Relaxed structures from a DFT study of interstitial H near the interface of SiO2 on Si0.75Ge0.25(110) strained to Si

They can include metastable forms and reference structures, such as a clean host or a free molecule. Learned potentials proposed many of the starting structures, and made any amorphous part.

A periodic cell (Ge24H7O73Si128, charge -1), relaxed in HSE06:
232
Lattice="10.8886 0 0 0 11.5491 0 -0.1192 0.8476 31.2664" pbc="T T T"
Si 1.497 4.096 0.541
Si 1.491 0.326 0.638
Si 7.926 2.167 0.645
Si 7.953 6.08 0.626
Si 2.849 6.042 0.677
Si 1.454 7.905 0.655
Si 2.719 9.884 0.725
Si 2.895 2.209 0.782
Si 6.672 4.138 0.845
Si 6.698 8.036 0.842
Si 8.056 9.94 0.804
Si 6.619 0.223 0.862
Si -0.01 0.306 2.51
Si 9.483 2.206 2.462
Si 0.006 4.124 2.452
Si 9.478 6.024 2.462
Ge -0.001 7.952 2.57
Si 9.524 9.928 2.616
Si 4.011 6.048 2.713
Si 3.977 9.908 2.708
Si 5.335 0.25 2.79
Si 4.036 2.184 2.795
Ge 5.393 4.128 2.82
Ge 5.381 7.994 2.796
Si 1.219 0.271 4.545
Si 8.145 2.195 4.465
Si 1.267 4.163 4.487
Si 8.188 6.044 4.494
Si 6.769 0.291 4.622
Ge 2.596 2.201 4.648
Si 2.652 6.047 4.604
Si 1.281 7.942 4.613
Ge 2.628 9.902 4.646
Ge 8.17 9.905 4.601
Si 6.844 4.131 4.669
Si 6.809 7.943 4.674
Si 10.832 0.243 6.509
Ge 9.446 2.168 6.478
Ge 10.851 4.151 6.493
Si 4.062 6.042 6.508
Si 9.478 6.089 6.466
Si 5.442 0.255 6.564
Ge 4.059 2.208 6.595
Si 5.454 4.146 6.561
Si 5.417 7.97 6.572
Si 10.845 7.979 6.551
Si 4.066 9.897 6.571
Si 9.494 9.888 6.581
Ge 8.106 6.061 8.425
Ge 1.324 0.264 8.471
Si 6.772 0.262 8.493
Si 2.68 2.22 8.534
Si 8.105 2.187 8.465
Si 1.313 4.105 8.481
Si 6.754 4.1 8.499
Ge 2.697 6.05 8.479
Si 1.315 7.996 8.48
Si 6.728 8.005 8.526
Si 2.719 9.87 8.506
Si 8.128 9.895 8.498
Si 9.462 2.184 10.389
Si -0.034 4.079 10.409
Si 4.053 6.085 10.441
Ge 9.522 6.06 10.407
Si -0.003 8.019 10.437
Si 9.489 9.897 10.417
Ge 5.383 11.81 10.447
Si 10.831 11.818 10.435
Si 3.992 2.201 10.464
Ge 5.396 4.125 10.467
Si 5.409 7.984 10.479
Si 4.013 9.857 10.475
Si 8.112 2.191 12.315
Si 1.297 4.093 12.349
Si 1.327 11.804 12.348
Si 2.661 2.186 12.39
Si 6.756 4.087 12.424
Ge 8.109 6.049 12.395
Ge 2.658 6.058 12.373
Si 1.289 8.018 12.412
Si 6.714 7.988 12.44
Si 2.687 9.898 12.425
Ge 8.132 9.899 12.391
Si 6.747 11.84 12.406
Si 4.039 2.173 14.297
Ge 9.428 2.217 14.286
Si -0.032 4.121 14.274
Si 9.522 6.051 14.308
Ge -0.018 11.812 14.317
Si 5.4 11.827 14.337
Si 5.426 4.061 14.365
Ge 4.072 6.045 14.373
Si 5.395 8.025 14.403
Si 10.831 7.983 14.352
Si 4.011 9.923 14.4
Si 9.475 9.879 14.368
Si 2.744 2.176 16.243
Si 1.379 4.076 16.155
Ge 8.073 6.012 16.198
Si 8.053 9.94 16.236
Si 6.783 11.901 16.231
Si 6.79 3.995 16.269
Si 2.66 6.021 16.299
Si 1.312 11.867 16.305
Ge 1.273 7.982 16.365
Si 6.729 8.014 16.352
Si 2.672 9.94 16.382
Ge 8.374 2.167 16.477
Si 9.509 5.92 18.073
Si 9.387 10.003 18.143
Si 4.093 2.189 18.185
Si 5.414 4.124 18.19
Si 0.222 4.19 18.154
Si 4.049 6.03 18.188
Si 5.446 11.814 18.166
Si 5.328 7.964 18.302
Si 10.629 7.989 18.256
Si -0.024 11.818 18.257
Si 4.025 9.973 18.354
Si 9.998 2.33 18.995
O 8.427 2.795 19.286
H 3.175 2.171 19.362
O 1.3 4.51 19.374
O 8.538 5.535 19.356
O 8.498 10.134 19.534
O 0.993 11.427 19.502
O 6.384 11.735 19.527
O 6.279 4.194 19.607
O 3.287 6.136 19.654
O 6.114 7.707 19.756
O 3.243 10.189 19.81
Si 7.86 4.171 19.911
H 10.545 2.278 20.398
Si 2.056 5.449 20.429
Si 7.394 10.877 20.434
Si 0.312 7.943 20.528
Si 1.86 10.599 20.559
O 1.077 6.59 21.011
O 1.129 9.245 21.051
H 9.894 7.968 21.216
Si 6.132 8.194 21.286
O 6.649 9.725 21.295
O 8.216 4.144 21.471
O 8.059 11.908 21.492
O 2.574 4.58 21.679
O 1.98 11.479 21.912
O 4.667 8.191 21.991
O 7.031 7.229 22.255
O 3.088 2.134 22.557
O 4.987 3.97 22.596
Si 3.388 3.712 22.732
Si 8.722 4.589 22.912
Si 7.709 0.816 22.997
O 9.2 6.141 23.002
Si 2.099 0.992 23.117
O 6.623 1.997 23.051
O 9.959 3.686 23.396
Si 8.128 7.271 23.459
O 0.716 1.67 23.628
Si 6.109 3.406 23.624
Si 4.491 8.327 23.589
O 8.462 8.861 23.645
O 9.056 1.234 23.759
O 7.394 4.364 23.834
O 7.038 11.14 23.773
O 3.284 9.316 23.95
Si 10.214 2.278 24.148
H 0.462 9.605 24.099
O 4.118 6.872 24.212
O 5.871 8.884 24.24
O 2.964 4.056 24.267
Si 7.266 9.692 24.397
O 2.702 11.782 24.42
O 0.865 9.898 24.915
Si 2.439 10.269 24.945
O 7.839 6.854 25.022
O 5.364 3.275 25.066
Si 3.915 3.808 25.559
Si 3.607 6.701 25.741
O 10.111 2.547 25.754
O 2.007 6.937 25.849
O 7.623 9.918 25.956
O 10.279 7.132 26.139
O 9.037 4.878 26.323
O 4.022 5.243 26.306
Si 8.799 6.475 26.272
O 3.267 2.698 26.52
O 2.911 10.066 26.484
H 6.682 12.247 26.453
O 4.359 7.851 26.575
Si 9.463 3.447 26.934
Si 0.804 7.061 26.915
Si 6.796 10.886 26.972
O 5.346 10.254 27.189
Si 4.087 9.282 27.272
O 8.148 2.8 27.639
O 8.107 7.033 27.62
O 1.385 1.327 27.809
Si 2.657 2.305 27.948
O 0.889 5.81 27.917
O 1.016 8.339 27.867
O 10.496 3.618 28.17
O 7.508 10.901 28.421
O 9.885 12.043 28.57
O 2.181 3.659 28.701
O 9.698 9.446 28.725
O 3.75 1.517 28.845
Si 0.799 4.491 28.811
O 3.862 8.897 28.832
O 7.378 4.955 28.928
Si 7.466 3.36 28.998
Si 7.412 6.552 28.987
Si 0.557 12.136 28.976
O 5.945 2.844 29.091
O 5.905 7.14 29.083
Si 0.375 9.199 29.051
O 1.129 10.63 29.133
Si 8.945 10.828 29.097
Si 4.757 7.995 29.843
Si 4.803 2.083 29.927
O 8.312 2.929 30.322
O 8.298 6.986 30.287
O 0.676 1.334 30.407
O 0.551 4.857 30.367
O 0.501 8.526 30.511
O 3.766 7 30.65
O 8.836 10.916 30.699
O 5.506 0.922 30.798
O 3.991 3.065 30.921
O 5.509 9 30.856
H 3.549 10.751 30.857
H 5.577 5.033 30.997

A periodic cell (Ge48H13O146Si256, charge +1), relaxed in HSE06:
463
Lattice="10.8886 11.5491 0 -10.8886 11.5491 0 -0.1192 0.8476 31.2664" pbc="T T T"
Si 1.526 4.095 0.556
Si -2.926 6.084 0.649
Si -9.378 11.875 0.627
Si 1.499 11.872 0.647
Si 1.508 15.643 0.561
Si -2.914 17.637 0.617
Si 2.871 6.044 0.679
Si 1.468 7.901 0.663
Si -8.151 9.887 0.726
Si 2.728 9.882 0.726
Si -2.949 13.721 0.66
Si 7.933 13.724 0.661
Si 2.858 17.59 0.683
Si 1.472 19.461 0.661
Si 6.723 8.046 0.832
Si -2.825 9.941 0.815
Si 8.075 9.955 0.798
Si -7.978 13.754 0.798
Si 2.902 13.755 0.796
Si -4.197 15.696 0.842
Si -4.183 8.038 0.859
Si -4.254 11.778 0.872
Si 6.632 11.779 0.878
Si 6.68 15.693 0.859
Si 0.003 0.31 2.502
Si -1.39 2.211 2.471
Si 0.02 4.129 2.457
Si -1.397 6.027 2.477
Si 0 11.855 2.522
Si -1.389 13.757 2.477
Si 0.017 15.677 2.469
Si -1.394 17.579 2.46
Ge 0.012 7.954 2.578
Si -1.351 9.928 2.624
Ge 0.015 19.506 2.574
Si -1.347 21.481 2.614
Si 4.034 6.054 2.714
Si -6.898 9.91 2.713
Si 3.99 9.907 2.709
Si 4.018 17.599 2.723
Ge -5.501 7.996 2.811
Ge 5.403 8.001 2.789
Si -5.539 11.8 2.799
Si 5.342 11.801 2.801
Si -6.829 13.734 2.804
Si 4.045 13.733 2.809
Ge -5.478 15.682 2.816
Ge 5.397 15.679 2.83
Si 1.284 4.168 4.488
Si -2.692 6.046 4.503
Si -9.657 11.825 4.539
Si -2.731 13.747 4.474
Si 8.156 13.749 4.471
Si 1.278 15.715 4.502
Si -2.687 17.599 4.489
Si 2.668 6.053 4.602
Si 1.296 7.945 4.617
Ge -8.251 9.908 4.646
Ge -2.707 9.905 4.608
Ge 2.642 9.903 4.647
Ge 8.184 9.912 4.598
Si -4.102 11.842 4.627
Si 1.231 11.818 4.553
Si 6.782 11.844 4.627
Ge -8.281 13.754 4.648
Si 2.66 17.6 4.613
Si 1.294 19.497 4.615
Si -4.068 7.946 4.685
Si 6.827 7.95 4.671
Ge 2.601 13.752 4.658
Si -4.027 15.686 4.663
Si 6.853 15.684 4.675
Si -0.044 0.248 6.506
Ge -1.428 2.173 6.483
Ge -0.024 4.155 6.493
Si 4.079 6.048 6.501
Si -1.397 6.091 6.47
Si -0.046 11.79 6.516
Ge -1.427 13.717 6.486
Si -5.424 15.698 6.548
Ge -0.028 15.703 6.507
Si -1.395 17.643 6.46
Si 4.072 17.594 6.513
Si -0.034 19.534 6.549
Si -5.464 7.973 6.579
Si -0.032 7.98 6.554
Si 5.431 7.976 6.566
Si -6.81 9.902 6.567
Si -1.383 9.886 6.588
Si 4.081 9.902 6.568
Si -5.435 11.809 6.561
Si 5.452 11.811 6.567
Ge -6.817 13.76 6.592
Ge 4.067 13.758 6.602
Si 5.46 15.697 6.564
Si -1.382 21.444 6.579
Ge -2.777 6.065 8.424
Ge -2.776 17.616 8.411
Si 1.329 4.111 8.48
Ge 2.712 6.055 8.471
Si -4.155 8.006 8.534
Si 1.331 7.999 8.477
Si 6.742 8.014 8.518
Si -8.159 9.877 8.497
Si -2.756 9.894 8.5
Si 2.733 9.874 8.501
Si 8.137 9.906 8.493
Ge -9.55 11.822 8.468
Si -4.104 11.814 8.487
Ge 1.335 11.813 8.477
Si 6.782 11.822 8.494
Si -2.773 13.738 8.468
Si 8.116 13.744 8.468
Si -8.193 13.774 8.532
Si 2.688 13.771 8.543
Si -4.12 15.652 8.478
Si 1.323 15.657 8.497
Si 6.763 15.654 8.498
Ge 2.703 17.603 8.483
Si 1.327 19.553 8.472
Si -1.413 2.195 10.392
Si -0.021 4.089 10.405
Ge -1.356 6.064 10.398
Si 4.075 6.092 10.426
Si 0.008 8.021 10.43
Si -1.396 9.891 10.42
Ge -5.494 11.81 10.436
Si -0.054 11.811 10.438
Ge 5.392 11.821 10.448
Si 10.843 11.83 10.432
Si -1.41 13.732 10.392
Si -0.028 15.632 10.425
Ge -5.479 15.675 10.437
Ge -1.351 17.615 10.382
Si 4.058 17.633 10.445
Si 0 19.579 10.418
Si -1.389 21.463 10.409
Si -5.476 7.981 10.489
Si 5.426 7.993 10.471
Si -6.866 9.859 10.463
Si 4.027 9.864 10.466
Si -6.883 13.752 10.465
Si 3.994 13.755 10.477
Ge 5.402 15.675 10.463
Si 1.312 4.107 12.343
Ge 2.671 6.071 12.348
Si -9.551 11.815 12.348
Si 1.333 11.8 12.35
Si -2.769 13.73 12.314
Si 8.119 13.753 12.32
Ge -2.764 6.052 12.388
Si 1.299 8.022 12.402
Si 6.744 8.005 12.423
Si -8.205 9.9 12.396
Ge -2.75 9.876 12.399
Si 2.697 9.901 12.408
Ge 8.15 9.922 12.386
Si -4.122 11.824 12.391
Si 6.753 11.855 12.411
Si -8.217 13.745 12.392
Si 2.654 13.738 12.404
Si -4.103 15.644 12.376
Si 1.289 15.645 12.381
Si 6.761 15.648 12.42
Ge -2.76 17.61 12.364
Ge 2.644 17.611 12.366
Si 1.288 19.575 12.387
Si -4.183 7.97 12.458
Ge -1.372 2.23 14.244
Si 0.015 4.161 14.292
Si -1.364 6.062 14.31
Ge 4.101 6.079 14.326
Si -5.511 11.809 14.28
Ge 0.01 11.761 14.341
Si 5.388 11.85 14.334
Si -6.833 13.731 14.296
Ge -1.384 13.737 14.251
Si 4.012 13.743 14.324
Si -5.466 15.636 14.273
Si 5.396 15.626 14.336
Si -0.04 15.695 14.328
Si -1.364 17.634 14.287
Si -0.04 19.55 14.331
Ge 0.024 23.353 14.346
Si -5.521 8.005 14.419
Si -0.015 7.963 14.361
Si 5.423 8.051 14.372
Si -1.406 9.841 14.378
Si -6.883 9.912 14.356
Si 4.028 9.927 14.369
Ge 4.014 17.579 14.386
Si -1.407 21.44 14.37
Si 1.473 4.105 16.147
Ge -2.83 6.06 16.193
Si -2.835 9.894 16.245
Si 8.071 9.941 16.25
Si -4.218 11.764 16.219
Ge -2.801 13.68 16.202
Si -4.127 15.663 16.177
Ge -2.817 17.662 16.165
Si 2.787 6.005 16.302
Si -8.175 9.941 16.345
Si 1.387 11.815 16.303
Si 6.739 11.848 16.251
Si -9.514 11.878 16.331
Si -8.073 13.741 16.277
Si 2.745 13.72 16.303
Ge 8.192 13.76 16.26
Si 1.282 15.56 16.279
Si 6.722 15.644 16.259
Si 2.613 17.523 16.343
Ge 1.315 19.552 16.32
Ge 1.336 7.94 16.368
Si -4.227 8.013 16.395
Si 6.668 8.057 16.373
Si 2.729 9.896 16.359
Si 0.189 4.248 18.046
Si -1.385 5.97 18.044
Si -1.381 17.871 18.02
Si -1.49 9.967 18.143
Si -1.481 21.669 18.147
Si -1.224 2.397 18.156
Si 4.136 5.934 18.246
Si -0.221 7.988 18.233
Si -5.471 11.752 18.214
Si 0.027 11.776 18.205
Si 5.441 11.801 18.212
Si 4.105 13.734 18.234
Si -6.698 13.751 18.223
Si -5.276 15.623 18.186
Si 5.437 15.66 18.232
Si 0.059 16.065 18.227
Si 4.012 17.527 18.222
Si -0.138 19.767 18.229
Si -0.017 23.47 18.246
Si -1.635 13.44 18.255
Si -5.63 7.941 18.371
Si 5.289 7.953 18.369
Si -6.938 9.958 18.374
Si 3.997 9.973 18.369
O -1.336 15.085 18.832
H -2.618 13.08 19.291
O -4.034 15.488 19.323
O -2.282 5.527 19.358
H 3.193 13.728 19.416
H -7.601 13.807 19.409
O 8.63 14.335 19.375
O -2.261 17.479 19.393
O 1.048 4.383 19.457
O -2.343 10.112 19.547
O 8.538 10.194 19.544
O -4.505 11.633 19.54
O 6.404 11.748 19.543
O 3.221 5.861 19.603
O 0.86 11.613 19.605
O -10.032 11.683 19.62
O 6.388 15.681 19.581
O 0.996 16.052 19.557
O 3.157 17.535 19.628
O -7.836 10.258 19.733
O 3.108 10.273 19.735
O -4.838 7.658 19.806
O 6.112 7.713 19.79
Si -2.567 15.95 19.757
Si -2.925 4.154 19.933
Si 1.939 5.332 20.421
Si 0.291 7.941 20.511
Si -3.469 10.811 20.463
Si 7.425 10.907 20.465
Si 1.933 16.998 20.509
Si 0.266 19.581 20.532
Si -9.147 10.724 20.58
Si 1.77 10.669 20.567
O 1.102 6.604 20.947
O 1.044 9.295 20.981
O 1.062 18.248 21.023
O 0.982 20.931 21.045
H -1.082 19.539 21.116
H -1.018 7.915 21.186
Si -4.796 8.156 21.341
Si 6.139 8.217 21.321
O -4.206 9.66 21.313
O 6.688 9.735 21.297
O -2.199 15.624 21.262
O -2.627 4.143 21.491
O -2.825 11.874 21.495
O 8.07 11.947 21.511
O 2.417 4.492 21.7
O 2.465 16.147 21.753
O -8.905 11.524 21.943
O 1.971 11.486 21.93
O -6.273 8.218 22.012
O 4.664 8.242 21.999
O -3.926 7.185 22.319
O -3.866 18.771 22.259
O -5.971 15.539 22.471
O -7.785 13.665 22.634
O 3.025 13.702 22.561
O 4.93 15.524 22.598
Si -7.554 15.253 22.737
Si 3.332 15.269 22.775
Si -2.048 16.145 22.796
Si -2.175 4.606 22.949
O -4.325 13.551 22.923
O -1.653 17.717 22.896
O -1.714 6.165 23.018
Si -3.221 12.382 22.98
Si 7.7 12.39 23.021
O 6.592 13.555 23.048
Si 2.066 12.543 23.146
Si -8.808 12.547 23.184
Si -2.744 18.798 23.445
O -0.937 3.722 23.456
Si -2.802 7.269 23.504
Si -4.806 14.988 23.462
O -0.888 15.279 23.475
O -3.502 15.942 23.481
Si -6.455 8.342 23.619
Si 4.482 8.355 23.606
O 0.667 13.195 23.631
Si 6.071 14.965 23.62
O 0.705 1.706 23.651
O -2.493 8.864 23.655
O -1.906 12.874 23.743
O -2.427 20.385 23.66
O -3.535 4.383 23.818
O 7.052 11.137 23.767
O -3.887 11.168 23.772
O 9.033 12.829 23.786
O -7.691 9.29 23.982
O 3.273 9.335 23.976
Si -0.684 2.301 24.191
O 4.109 6.891 24.204
O -5.077 8.927 24.247
O 5.877 8.89 24.239
Si -0.695 13.832 24.184
O 4.105 18.421 24.229
O 2.983 4.096 24.273
O 2.931 15.603 24.311
Si -3.673 9.718 24.407
Si 7.275 9.691 24.405
O 2.701 11.812 24.444
O -8.219 11.777 24.48
O 0.839 10.081 24.814
H 0.431 9.218 24.864
H 0.366 20.757 24.881
O 0.786 21.616 24.85
Si -8.507 10.264 24.986
Si 2.432 10.3 24.966
O -5.464 14.925 24.95
O -3.004 18.318 24.986
O -3.048 6.853 25.068
O 5.342 14.828 25.065
Si -6.913 15.388 25.535
Si 3.903 15.355 25.592
Si 3.627 6.72 25.745
O -0.771 2.546 25.793
O -0.782 14.053 25.789
Si 3.615 18.252 25.769
O 2.024 6.956 25.872
O 2.014 18.498 25.881
O -3.301 9.943 25.959
O 7.632 9.919 25.961
O -0.583 7.16 26.136
O -0.585 18.668 26.13
O 4.064 5.265 26.3
Si -2.063 6.484 26.304
O -1.821 16.396 26.332
O 4.021 16.792 26.33
Si -2.064 17.989 26.269
O -1.807 4.891 26.354
H 6.694 12.257 26.421
O -8.01 10.018 26.51
O 2.914 10.062 26.497
H -4.22 12.27 26.49
O -7.507 14.251 26.502
O -6.507 7.851 26.589
O 4.39 7.873 26.561
O 3.271 14.241 26.552
Si 0.82 7.049 26.945
Si -1.412 3.451 26.972
Si -4.115 10.903 26.997
Si 6.81 10.907 26.969
Si -1.418 14.966 26.968
Si 0.81 18.577 26.953
O -5.572 10.28 27.201
O 5.359 10.277 27.195
Si -6.805 9.276 27.293
Si 4.107 9.295 27.278
O -2.766 18.57 27.599
O -2.736 7.046 27.656
O -2.743 14.337 27.659
O 8.149 14.365 27.657
O -9.447 12.877 27.775
O 1.393 12.862 27.828
O 0.883 5.793 27.925
O 1.02 8.336 27.885
Si -8.172 13.857 27.915
O 0.885 17.32 27.933
O 0.995 19.864 27.892
Si 2.663 13.838 27.979
O -0.374 3.595 28.205
O -0.388 15.134 28.204
O -3.386 10.89 28.435
O 7.532 10.951 28.409
O -1.004 12.035 28.579
O 9.927 12.066 28.554
O 2.222 3.664 28.652
O -1.189 9.44 28.734
O 2.186 15.187 28.739
O -1.186 21.024 28.732
Si 0.831 4.468 28.817
O 3.88 8.892 28.831
O -7.104 13.066 28.838
Si 0.801 16.01 28.845
O -3.503 4.966 28.945
O -7.023 8.884 28.851
Si -10.284 12.146 28.948
O 3.76 13.052 28.87
O -3.475 16.508 28.935
Si -3.454 6.562 29.012
Si 0.555 12.128 28.994
Si -3.409 14.913 29.021
Si 7.466 14.92 29.018
Si -3.455 18.105 28.981
O -4.96 7.155 29.097
Si 0.374 9.194 29.073
Si -1.944 10.821 29.107
Si 8.968 10.871 29.092
O -4.932 14.416 29.117
O 5.947 14.403 29.108
O -4.963 18.69 29.076
Si 0.375 20.761 29.063
O 1.154 22.18 29.111
O 1.128 10.623 29.158
Si 4.778 7.994 29.842
Si -6.118 7.991 29.862
Si -6.071 13.637 29.937
Si 4.814 13.631 29.946
O -2.572 6.989 30.315
O -2.558 14.479 30.34
O 8.316 14.487 30.339
O -2.569 18.549 30.277
O 0.6 4.835 30.374
O -10.155 12.892 30.38
O 0.672 12.881 30.423
O 0.549 16.397 30.394
O 0.501 8.514 30.529
O 0.498 20.099 30.528
O 3.788 7.001 30.654
O -2.048 10.909 30.709
O 8.851 10.968 30.694
O 3.784 18.536 30.665
O -5.367 12.477 30.81
O 5.523 12.472 30.815
O -5.377 8.999 30.88
O 5.531 9.002 30.851
H -7.317 10.754 30.862
H 3.562 10.751 30.861
O -6.895 14.612 30.926
O 4.002 14.611 30.942
H -5.294 16.575 30.996
H 5.586 16.581 31.01
